Relaxed structures from a DFT study of these cases:
- an O vacancy with added H near the interface of monoclinic HfO2(001) on amorphous SiO2
- an O vacancy near the interface of monoclinic HfO2(001) on amorphous SiO2

They can include metastable forms and reference structures, such as a clean host or a free molecule. Learned potentials proposed many of the starting structures, and made any amorphous part.

A periodic cell (HHf50O177Si39, net moment 1 μB), relaxed in r2SCAN:
267
Lattice="11.4649 0 0 0.1224 11.5557 0 0 0 26.6217" pbc="T T T"
O 10.485 1.844 0.115
O 0.523 4.092 0.065
O 2.877 8.652 0.11
O 7.928 8.84 0.118
O 3.443 11.331 0.098
O 1.162 6.746 0.211
O 6.151 4.171 0.306
O 2.774 2.308 0.516
O 9.636 5.315 0.535
O 0.583 9.325 0.527
O 7.449 0.256 0.637
Hf 5.674 11.413 0.694
O 5.445 7.017 0.783
Hf 3.532 6.788 0.977
Hf 9.988 9.03 0.987
Hf 0.774 2.248 1.234
Hf 7.753 4.504 1.252
Hf 9.118 0.801 1.417
Hf 4.724 3.202 1.39
Hf 0.127 5.599 1.595
Hf 2.403 10.113 1.566
Hf 6.815 8 1.692
O 1.189 0.33 1.787
O 8.302 2.7 1.815
O 3.604 4.901 1.759
O 5.844 9.739 1.896
O 10.625 7.369 2.012
O 5.471 1.46 2.369
O 10.127 10.704 2.409
O 7.746 6.179 2.475
O 0.908 3.789 2.553
O 3.288 8.37 2.586
O 10.809 1.764 2.749
O 8.608 8.686 2.734
O 6.289 4.037 2.828
O 1.683 6.291 2.822
O 3.855 10.982 2.79
O 3.54 2.864 3.24
O 10.329 5.136 3.248
O 8.144 0.578 3.305
O 1.242 9.752 3.283
O 5.892 7.599 3.517
Hf 0.206 0.019 3.667
Hf 7.138 2.313 3.699
Hf 2.619 4.631 3.707
Hf 9.489 6.988 3.725
Hf 4.835 9.367 3.764
Hf 3.971 1.069 4.044
Hf 1.773 7.95 4.144
Hf 8.664 10.316 4.113
Hf 10.855 3.369 4.169
Hf 6.317 5.701 4.186
O 1.934 0.793 4.426
O 8.849 3.065 4.508
O 4.317 5.414 4.479
O 6.65 10.056 4.462
O 11.227 7.575 4.575
O 5.866 1.327 5.048
O 1.31 3.653 5.108
O 8.22 5.943 5.131
O 10.546 10.568 5.061
O 3.649 8.262 5.179
O 11.144 1.486 5.338
O 6.591 3.793 5.388
O 2.06 6.1 5.423
O 8.947 8.403 5.384
O 4.368 10.738 5.365
O 3.594 2.06 5.915
O 1.363 9.002 5.931
O 10.498 4.387 5.988
O 8.278 11.293 5.956
O 5.955 6.594 6.07
Hf 1.589 1.757 6.292
Hf 6.277 10.971 6.313
Hf 8.47 4.061 6.365
Hf 3.927 6.376 6.388
Hf 10.847 8.642 6.351
Hf 9.894 0.447 6.727
Hf 5.323 2.755 6.732
Hf 0.768 5.098 6.795
Hf 7.699 7.357 6.806
Hf 3.109 9.667 6.766
O 8.939 2.236 7.123
O 4.349 4.536 7.134
O 6.703 9.13 7.103
O 2.163 11.473 7.082
O 11.318 6.888 7.245
O 6.207 1.053 7.675
O 1.647 3.383 7.718
O 10.886 10.293 7.668
O 8.585 5.662 7.79
O 4.007 7.971 7.79
O 0.104 1.313 7.925
O 7.002 3.64 7.988
O 2.45 5.955 8.05
O 9.347 8.213 8.044
O 4.783 10.525 7.955
O 1.996 9.301 8.526
O 8.86 0.117 8.563
O 4.26 2.426 8.56
O 11.195 4.774 8.655
O 6.663 7.059 8.691
Hf 1.067 11.12 8.877
Hf 7.893 1.888 8.954
Hf 3.329 4.231 8.963
Hf 5.667 8.813 8.957
Hf 10.233 6.547 9.1
Hf 4.727 0.597 9.304
Hf 0.147 2.925 9.352
Hf 7.125 5.218 9.441
Hf 9.389 9.844 9.372
Hf 2.49 7.57 9.476
O 7.397 9.555 9.719
O 2.72 0.156 9.754
O 9.635 2.586 9.765
O 5.075 4.945 9.827
O 0.536 7.169 9.951
O 11.275 10.124 10.247
O 6.587 0.784 10.255
O 2.063 3.124 10.304
O 8.972 5.445 10.447
O 4.403 7.756 10.444
O 0.424 1.016 10.469
O 7.235 3.402 10.518
O 2.802 5.578 10.632
O 5.13 10.208 10.553
O 9.704 7.962 10.746
O 4.342 1.558 11.11
O 2.13 8.951 11.163
O 8.983 10.947 11.152
O 11.284 3.805 11.28
Hf 2.315 1.315 11.398
O 6.697 6.114 11.525
Hf 9.175 3.552 11.58
Hf 4.716 5.862 11.63
Hf 7.086 10.436 11.616
Hf 0.105 8.297 11.75
Hf 6.239 2.162 11.812
Hf 10.749 11.552 11.848
Hf 3.89 9.408 11.94
Hf 1.554 4.571 12.053
Hf 8.425 6.977 12.35
O 7.545 8.723 12.354
O 5.044 3.814 12.487
O 1.48 6.9 12.543
O 3.079 11.238 12.658
O 11.018 9.894 12.801
O 0.816 0.671 12.95
O 9.708 1.615 12.899
O 2.58 2.864 12.853
O 7.265 0.607 12.965
O 4.029 7.694 13.031
O 7.621 3.054 13.137
O 9.363 4.917 13.079
O 5.508 10.465 13.086
O 10.487 7.074 13.169
O 3.288 5.377 13.255
Si 4.053 3.032 13.538
Si 2.715 6.858 13.584
O 4.811 1.526 13.675
Si 8.291 1.683 13.702
O 0.497 4.805 13.673
Si 1.866 11.215 13.784
Si 10.582 5.576 13.927
O 1.824 9.588 14.019
O 8.043 6.881 14.339
Si 5.278 11.538 14.277
O 3.943 3.522 15.031
O 2.263 7.309 15.082
O 4.16 10.767 15.168
H 10.447 10.989 15.158
O 1.821 0.293 15.286
O 8.265 1.681 15.336
O 6.227 0.234 15.44
Si 1.575 8.742 15.418
O 10.414 5.406 15.533
O 8.86 9.074 15.58
O 11.466 8.694 15.683
Si 8.15 7.61 15.752
Si 10.259 9.77 15.949
Si 2.991 11.016 16.242
Si 6.942 1.4 16.281
O 6.684 7.806 16.389
O 6.022 2.74 16.46
Si 4.62 3.577 16.48
O 2.325 9.576 16.598
O 4.764 5.151 16.799
O 8.948 6.849 16.974
Si 10.218 5.863 17.065
O 3.346 0.278 17.521
O 3.522 2.929 17.468
O 10.318 10.203 17.499
O 0.079 6.652 17.585
O 4.509 7.725 17.65
O 7.222 0.788 17.752
Si 6.033 8.311 17.761
O 6.3 9.899 17.838
Si 4.149 6.156 17.919
O 2.563 5.985 18.059
O 10.008 4.672 18.188
Si 3.055 1.661 18.331
O 1.481 1.695 18.655
Si 7.036 11.051 18.713
Si 1.167 6.387 18.75
Si 10.083 10.531 19.051
O 6.604 7.699 19.167
O 4.895 5.693 19.278
O 8.48 10.617 19.328
O 10.732 0.35 19.402
O 3.975 1.67 19.637
O 1.361 7.713 19.636
Si 10.69 4.373 19.66
O 0.628 5.186 19.69
Si 0.366 1.454 19.816
O 5.963 11.342 19.889
O 11.002 2.823 19.959
O 10.762 9.366 19.952
Si 6.094 6.445 20.052
O 7.339 5.46 20.304
Si 0.751 8.908 20.51
O 1.835 10.124 20.454
Si 4.823 0.768 20.669
O 9.763 4.859 20.898
O 1.175 1.003 21.17
O 5.824 1.737 21.469
Si 8.298 5.023 21.532
O 5.451 6.841 21.496
O 3.677 0.004 21.56
Si 2.194 11.249 21.581
O 5.193 4.207 21.983
O 7.724 3.606 22.133
O 0.584 8.471 22.065
Si 6.222 3.011 22.357
Si 5.019 5.712 22.576
O 8.28 6.2 22.673
O 1.704 10.631 23.021
O 3.532 5.849 23.128
Si 0.751 9.342 23.418
O 6.038 2.465 23.88
O 6 5.825 23.858
O 10.771 9.812 23.948
Si 7.389 6.607 23.986
O 10.121 0.701 24.336
O 7.101 8.169 24.259
O 11.223 2.99 24.427
O 1.708 4.669 24.375
O 8.274 10.408 24.504
O 3.518 1.438 24.593
Si 3.213 5.181 24.58
O 1.344 8.427 24.609
O 10.714 5.514 24.765
Si 9.803 10.763 24.807
Si 4.801 2.432 24.901
O 4.145 3.897 24.938
Si 0.326 4.362 25.076
Si 11.081 1.614 25.215
O 8.148 6.029 25.301
Si 7.264 9.413 25.303
O 1.117 1.07 25.675
O 3.441 6.223 25.734
O 5.935 10.205 25.725
Si 9.685 6.227 25.782
Si 2.75 1.1 25.985
O 10.135 7.739 26.009
Si 1.377 8.231 26.208
O 5.217 1.835 26.37
O 9.97 10.768 26.425

A periodic cell (HHf50O177Si39, net moment 1 μB), relaxed in r2SCAN:
267
Lattice="11.4649 0 0 0.1224 11.5557 0 0 0 26.6217" pbc="T T T"
O 10.492 1.821 0.112
O 0.51 4.071 0.065
O 2.88 8.634 0.09
O 7.933 8.81 0.098
O 3.445 11.315 0.08
O 1.168 6.725 0.213
O 6.176 4.156 0.306
O 2.781 2.292 0.507
O 9.633 5.313 0.507
O 0.589 9.307 0.51
O 7.456 0.241 0.626
Hf 5.683 11.394 0.68
O 5.455 7.007 0.76
Hf 3.544 6.777 0.968
Hf 9.995 9.013 0.974
Hf 0.783 2.233 1.225
Hf 7.776 4.488 1.252
Hf 9.127 0.78 1.406
Hf 4.739 3.189 1.382
Hf 2.411 10.097 1.545
Hf 0.131 5.581 1.586
Hf 6.826 7.981 1.677
O 1.194 0.311 1.77
O 8.321 2.683 1.815
O 3.623 4.893 1.755
O 5.863 9.724 1.888
O 10.635 7.354 2.003
O 5.483 1.448 2.363
O 10.138 10.687 2.402
O 0.92 3.775 2.547
O 7.755 6.167 2.469
O 3.298 8.358 2.568
O 10.823 1.749 2.744
O 8.618 8.672 2.722
O 6.305 4.022 2.828
O 1.688 6.274 2.818
O 3.867 10.971 2.768
O 3.554 2.855 3.226
O 10.324 5.116 3.227
O 8.15 0.56 3.288
O 1.256 9.739 3.271
O 5.895 7.584 3.499
Hf 0.226 0.007 3.655
Hf 7.158 2.299 3.692
Hf 2.634 4.621 3.698
Hf 9.503 6.978 3.714
Hf 4.849 9.358 3.746
Hf 3.988 1.058 4.024
Hf 1.785 7.937 4.13
Hf 8.681 10.305 4.099
Hf 10.871 3.358 4.158
Hf 6.33 5.693 4.178
O 1.95 0.795 4.404
O 8.867 3.044 4.513
O 4.333 5.397 4.479
O 6.667 10.036 4.458
O 11.239 7.559 4.568
O 5.879 1.323 5.036
O 10.563 10.559 5.05
O 1.323 3.647 5.1
O 8.236 5.938 5.121
O 3.662 8.258 5.158
O 11.164 1.479 5.334
O 4.387 10.736 5.343
O 6.617 3.794 5.392
O 2.077 6.091 5.42
O 8.964 8.398 5.375
O 3.611 2.062 5.899
O 1.378 8.986 5.918
O 8.296 11.315 5.926
O 10.514 4.399 5.962
O 5.973 6.607 6.056
Hf 1.607 1.754 6.281
Hf 10.868 8.634 6.345
Hf 6.296 10.975 6.295
Hf 8.495 4.072 6.354
Hf 3.942 6.375 6.382
Hf 9.921 0.43 6.71
Hf 5.331 2.762 6.715
Hf 3.125 9.666 6.741
Hf 0.789 5.081 6.79
Hf 7.718 7.358 6.793
O 2.158 11.461 7.037
O 8.996 2.255 7.139
O 4.388 4.552 7.143
O 6.743 9.142 7.107
O 11.341 6.878 7.246
O 6.234 1.066 7.658
O 1.67 3.373 7.707
O 10.903 10.293 7.651
O 8.596 5.67 7.777
O 4.026 7.977 7.766
O 0.12 1.31 7.936
O 4.804 10.539 7.927
O 7.038 3.644 8.002
O 2.466 5.94 8.05
O 9.371 8.211 8.037
O 8.842 0.096 8.518
O 4.293 2.448 8.534
O 2.021 9.313 8.502
O 11.174 4.732 8.632
O 6.681 7.05 8.685
Hf 7.939 1.893 8.911
Hf 5.689 8.828 8.943
Hf 1.113 11.133 8.871
Hf 3.35 4.233 8.977
Hf 10.257 6.543 9.084
Hf 4.741 0.619 9.282
Hf 0.185 2.912 9.365
Hf 7.122 5.227 9.441
Hf 9.405 9.848 9.362
Hf 2.509 7.582 9.464
O 2.745 0.256 9.661
O 7.423 9.532 9.749
O 9.663 2.447 9.889
O 5.117 4.908 9.877
O 0.548 7.136 9.944
O 11.286 10.14 10.22
O 6.623 0.862 10.256
O 2.049 3.198 10.292
O 8.989 5.402 10.41
O 4.447 7.76 10.389
O 0.492 1.01 10.499
O 7.36 3.32 10.54
O 5.175 10.259 10.505
O 2.853 5.63 10.645
O 9.714 7.952 10.739
O 4.358 1.668 11.057
O 2.128 8.903 11.105
O 8.998 11.007 11.123
O 11.286 3.88 11.267
Hf 2.352 1.248 11.498
O 6.734 6.159 11.525
Hf 9.249 3.667 11.595
Hf 4.727 5.952 11.646
Hf 7.1 10.485 11.608
Hf 0.117 8.329 11.722
Hf 10.654 0.043 11.817
Hf 6.161 2.228 11.798
Hf 3.88 9.51 11.887
Hf 1.587 4.622 12.032
Hf 8.415 7.051 12.424
O 7.615 8.816 12.432
O 3.11 11.204 12.365
O 5.04 3.879 12.53
O 1.469 6.954 12.569
O 2.574 2.933 12.828
O 11.008 9.93 12.753
O 7.238 0.709 12.88
O 9.682 1.662 12.851
O 0.82 0.781 13.025
O 7.654 3.111 13.048
O 4.035 7.761 12.991
O 9.413 4.968 13.099
O 5.512 10.515 13.075
O 10.477 7.139 13.212
O 3.299 5.456 13.279
O 4.776 1.59 13.615
Si 4.018 3.102 13.558
Si 2.729 6.954 13.583
Si 8.272 1.741 13.664
O 0.525 4.846 13.658
Si 10.635 5.64 13.949
Si 5.054 0.037 14.235
O 1.607 9.943 14.245
O 7.968 6.839 14.373
Si 0.97 11.475 14.392
H 11.049 11.398 14.909
O 2.315 7.517 15.046
O 3.868 3.515 15.069
O 4.011 10.925 15.107
O 8.205 1.73 15.29
O 6.164 0.281 15.369
O 10.48 5.45 15.548
Si 1.563 8.892 15.494
O 1.709 0.579 15.619
O 11.484 8.635 15.846
Si 8.018 7.336 15.892
O 8.848 8.717 16.047
Si 10.172 9.618 16.03
Si 6.881 1.422 16.239
Si 2.953 11.157 16.292
O 6.536 7.636 16.436
O 5.976 2.77 16.453
Si 4.568 3.607 16.511
O 2.332 9.699 16.687
O 4.682 5.192 16.794
O 8.655 6.329 17.023
Si 10.129 5.679 17.107
O 3.507 2.981 17.549
O 10.366 10.36 17.463
O 3.474 0.332 17.567
O 7.181 0.769 17.685
O 11.294 6.637 17.727
O 4.384 7.758 17.69
Si 5.933 8.28 17.776
O 6.296 9.852 17.787
Si 4.019 6.181 17.909
O 2.42 6.015 17.966
O 10.096 4.411 18.155
Si 3.087 1.68 18.393
Si 7.019 11.028 18.65
O 1.509 1.653 18.722
Si 1.055 6.377 18.755
Si 10.084 10.567 19.033
O 6.499 7.68 19.186
O 4.745 5.702 19.28
O 8.471 10.625 19.268
O 10.731 0.357 19.483
O 1.315 7.69 19.635
O 3.991 1.706 19.715
Si 10.712 4.285 19.68
O 0.619 5.148 19.712
O 5.952 11.326 19.829
Si 0.407 1.416 19.896
O 10.742 9.363 19.904
Si 5.991 6.403 20.037
O 11.069 2.787 20.12
O 7.234 5.401 20.256
Si 0.715 8.898 20.495
O 1.826 10.089 20.457
Si 4.844 0.731 20.672
O 9.697 4.848 20.81
O 1.221 0.949 21.237
O 5.863 1.656 21.505
Si 8.241 5.003 21.463
O 5.398 6.787 21.502
O 3.839 11.479 21.548
Si 2.233 11.181 21.598
O 5.174 4.141 21.993
O 7.715 3.584 22.103
O 0.531 8.46 22.05
Si 6.231 2.963 22.357
Si 5.001 5.65 22.58
O 8.235 6.193 22.593
O 1.759 10.551 23.036
O 3.518 5.788 23.138
Si 0.756 9.299 23.414
O 5.999 5.786 23.848
O 6.065 2.446 23.893
Si 7.382 6.588 23.937
O 10.796 9.804 23.962
O 7.087 8.146 24.232
O 10.113 0.684 24.332
O 11.187 2.981 24.427
O 1.726 4.586 24.394
O 8.284 10.374 24.49
O 3.537 1.423 24.586
Si 3.217 5.135 24.596
O 1.335 8.359 24.594
O 10.751 5.519 24.751
Si 9.807 10.744 24.803
Si 4.823 2.409 24.905
O 4.173 3.875 24.974
Si 0.324 4.337 25.073
Si 11.076 1.598 25.207
O 8.179 6.017 25.23
Si 7.265 9.383 25.283
O 1.122 1.068 25.653
O 3.432 6.199 25.732
O 5.944 10.185 25.714
Si 9.697 6.222 25.751
Si 2.754 1.087 25.97
O 10.146 7.732 25.995
Si 1.379 8.203 26.196
O 5.233 1.813 26.375
O 9.968 10.754 26.423

A periodic cell (HHf50O177Si39, charge -1), relaxed in r2SCAN:
267
Lattice="11.4649 0 0 0.1224 11.5557 0 0 0 26.6217" pbc="T T T"
O 10.492 1.86 0.127
O 0.532 4.099 0.071
O 2.878 8.658 0.107
O 7.937 8.849 0.131
O 3.449 11.336 0.1
O 1.167 6.748 0.217
O 6.159 4.179 0.306
O 2.779 2.312 0.518
O 9.643 5.321 0.541
O 0.586 9.328 0.521
O 7.456 0.272 0.635
Hf 5.682 11.424 0.698
O 5.45 7.031 0.791
Hf 3.537 6.797 0.989
Hf 9.996 9.035 1.001
Hf 0.782 2.251 1.244
Hf 7.76 4.512 1.258
Hf 9.125 0.804 1.426
Hf 4.731 3.209 1.388
Hf 0.135 5.603 1.604
Hf 2.408 10.115 1.57
Hf 6.822 8.009 1.705
O 1.194 0.332 1.789
O 8.313 2.707 1.817
O 3.613 4.907 1.759
O 5.857 9.754 1.903
O 10.637 7.377 2.02
O 5.475 1.464 2.358
O 10.135 10.707 2.422
O 7.752 6.186 2.478
O 0.919 3.792 2.559
O 3.296 8.377 2.587
O 8.618 8.69 2.748
O 10.819 1.766 2.757
O 6.297 4.042 2.828
O 1.694 6.296 2.826
O 3.858 10.986 2.793
O 3.555 2.874 3.242
O 10.338 5.14 3.249
O 8.148 0.581 3.305
O 1.249 9.755 3.289
O 5.899 7.61 3.523
Hf 0.216 0.023 3.68
Hf 7.15 2.322 3.703
Hf 2.63 4.639 3.718
Hf 9.505 6.995 3.74
Hf 4.842 9.378 3.775
Hf 3.978 1.075 4.046
Hf 8.674 10.325 4.131
Hf 10.871 3.374 4.178
Hf 6.328 5.71 4.193
Hf 1.782 7.954 4.159
O 1.941 0.807 4.418
O 8.863 3.067 4.508
O 4.33 5.426 4.476
O 6.662 10.057 4.473
O 11.237 7.575 4.59
O 5.874 1.339 5.039
O 1.322 3.66 5.11
O 8.235 5.954 5.128
O 10.561 10.573 5.077
O 3.657 8.276 5.179
O 11.156 1.49 5.353
O 6.609 3.805 5.386
O 2.075 6.106 5.426
O 8.966 8.413 5.405
O 4.381 10.75 5.371
O 3.601 2.057 5.914
O 1.373 8.995 5.943
O 10.508 4.404 5.976
O 8.289 11.313 5.956
O 5.973 6.609 6.073
Hf 1.597 1.749 6.31
Hf 6.285 10.982 6.328
Hf 8.487 4.075 6.363
Hf 3.938 6.382 6.401
Hf 10.864 8.646 6.384
Hf 9.915 0.433 6.75
Hf 5.326 2.766 6.727
Hf 0.784 5.09 6.81
Hf 7.718 7.37 6.821
Hf 3.113 9.678 6.786
O 8.967 2.245 7.126
O 4.36 4.544 7.122
O 6.735 9.152 7.12
O 2.141 11.464 7.06
O 11.352 6.896 7.269
O 6.218 1.066 7.665
O 1.658 3.372 7.713
O 10.899 10.289 7.692
O 8.593 5.67 7.774
O 4.02 7.974 7.786
O 0.104 1.31 7.956
O 7.025 3.647 7.984
O 4.789 10.535 7.962
O 2.458 5.937 8.053
O 9.376 8.213 8.089
O 4.287 2.448 8.54
O 2.017 9.321 8.549
O 8.861 0.105 8.57
O 11.178 4.755 8.63
O 6.692 7.068 8.691
Hf 7.913 1.893 8.92
Hf 1.074 11.138 8.93
Hf 3.333 4.226 8.988
Hf 5.699 8.842 8.977
Hf 10.279 6.559 9.124
Hf 4.687 0.622 9.327
Hf 0.17 2.919 9.38
Hf 7.132 5.234 9.423
Hf 9.43 9.852 9.449
Hf 2.524 7.571 9.488
O 2.683 0.283 9.681
O 9.627 2.513 9.842
O 5.123 4.934 9.806
O 7.432 9.541 9.768
O 0.563 7.122 10.005
O 6.604 0.854 10.258
O 2.027 3.209 10.3
O 11.31 10.163 10.303
O 8.984 5.456 10.399
O 4.469 7.756 10.396
O 7.334 3.332 10.527
O 0.413 1.083 10.554
O 2.869 5.614 10.64
O 5.177 10.232 10.552
O 9.764 7.966 10.823
O 4.315 1.648 11.065
O 11.242 3.93 11.235
O 2.171 8.806 11.162
O 8.992 10.947 11.204
O 6.761 6.134 11.506
Hf 2.271 1.162 11.6
Hf 9.199 3.688 11.584
Hf 4.765 5.907 11.614
Hf 7.081 10.473 11.657
Hf 6.124 2.207 11.795
Hf 0.217 8.271 11.837
Hf 10.608 0.13 11.947
Hf 1.547 4.586 12.008
Hf 3.929 9.41 11.959
O 3.195 11.123 12.258
O 5.037 3.904 12.412
Hf 8.448 7.043 12.411
O 7.521 8.758 12.418
O 1.54 6.792 12.608
O 9.626 1.879 12.729
O 2.534 2.886 12.833
O 11.016 9.883 12.835
O 7.26 0.711 12.874
O 0.863 0.379 13.008
O 4.094 7.567 12.997
O 7.56 3.145 13.066
O 9.385 4.978 13.098
O 5.489 10.535 13.167
O 3.328 5.246 13.28
O 10.552 7.087 13.259
O 4.839 1.716 13.546
Si 3.981 3.244 13.505
Si 8.248 1.791 13.64
Si 2.806 6.755 13.62
O 0.491 4.731 13.665
H 10.32 0.124 14.017
Si 10.633 5.57 13.978
O 1.594 9.419 14.052
Si 4.948 0.165 14.207
Si 0.335 10.784 14.249
O 8.046 6.859 14.368
O 3.679 11.39 14.885
O 3.907 3.504 15.061
O 2.488 7.183 15.134
O 8.169 1.693 15.26
O 6.008 0.307 15.417
O 1.052 0.036 15.531
Si 1.735 8.6 15.461
O 10.459 5.344 15.579
O 9.139 8.871 15.636
Si 8.23 7.54 15.807
Si 10.606 9.552 15.883
O 0.266 8.332 16.064
Si 2.617 11.141 16.064
Si 6.854 1.407 16.227
O 6.768 7.873 16.403
O 2.609 9.549 16.448
O 6.012 2.784 16.475
Si 4.6 3.596 16.498
O 4.759 5.175 16.787
O 8.868 6.629 17.026
Si 10.188 5.71 17.133
O 3.039 0.374 17.359
O 10.458 10.273 17.352
O 3.518 2.996 17.524
O 4.528 7.715 17.623
O 7.204 0.778 17.675
Si 6.036 8.331 17.748
O 11.451 6.5 17.759
O 6.25 9.923 17.833
Si 4.137 6.163 17.914
O 2.551 5.974 18.079
O 10.006 4.479 18.227
Si 2.98 1.683 18.281
Si 7.081 11.045 18.655
O 1.454 1.88 18.753
Si 1.154 6.263 18.831
Si 10.168 10.504 18.903
O 6.594 7.728 19.168
O 8.555 10.585 19.167
O 4.888 5.711 19.278
O 10.801 0.301 19.369
O 3.989 1.501 19.514
Si 10.685 4.263 19.716
O 0.667 5.007 19.738
O 1.345 7.567 19.752
O 10.805 9.311 19.816
Si 0.367 1.429 19.864
O 6.104 11.344 19.917
Si 6.087 6.471 20.044
O 10.914 2.725 20.138
O 7.332 5.487 20.303
Si 0.736 8.847 20.495
O 1.864 10.026 20.45
Si 4.851 0.713 20.609
O 9.756 4.866 20.907
O 1.209 0.914 21.176
O 5.749 1.772 21.425
Si 8.286 5.027 21.524
O 5.448 6.865 21.496
O 3.847 11.48 21.513
Si 2.241 11.165 21.555
O 5.169 4.235 21.98
O 7.692 3.608 22.106
O 0.488 8.489 22.065
Si 6.186 3.019 22.323
Si 5.013 5.738 22.573
O 8.276 6.194 22.68
O 1.767 10.565 23.012
O 3.53 5.88 23.138
Si 0.754 9.331 23.416
O 6.016 2.461 23.847
O 5.994 5.841 23.86
Si 7.39 6.608 23.991
O 10.809 9.852 23.989
O 7.114 8.172 24.269
O 10.106 0.726 24.358
O 11.234 3.002 24.435
O 1.712 4.689 24.381
O 8.291 10.406 24.515
O 3.509 1.444 24.592
Si 3.219 5.196 24.584
O 1.336 8.395 24.603
O 10.717 5.522 24.773
Si 9.812 10.782 24.83
Si 4.796 2.436 24.888
O 4.145 3.905 24.93
Si 0.333 4.375 25.085
Si 11.084 1.629 25.227
O 8.15 6.029 25.306
Si 7.275 9.417 25.313
O 1.117 1.072 25.68
O 3.452 6.228 25.745
O 5.946 10.211 25.729
Si 9.686 6.234 25.79
Si 2.751 1.103 25.988
O 10.133 7.746 26.016
Si 1.38 8.23 26.205
O 5.221 1.845 26.357
O 9.972 10.786 26.448
